Computed values

stannite-type Ag₂ZnGeS₄
functional: PBEsol
Debye temperature from elastic constants: 259.7 K

ZnCdHg2Te4 (space group P-42m)
functional: r2SCAN
crystal density: 6.738 g cm⁻³
mean distance to the closest neighbouring atom: 2.732 angstrom
a: 6.458 angstrom
unit cell dimension c: 6.438 angstrom
avg. NN distance at the Zn site (4 neighbors): 2.669 angstrom

MoIr<sub>2</sub>CuAl<sub>4</sub> (space group P4mm, #99)
functional: PET-OMat-S (machine-learned potential)
mean atomic volume: 14 A^3/atom

Ba4Ge3O10 (space group I4/mmm)
functional: PBEsol
bulk modulus B<sub>0</sub>: 130 GPa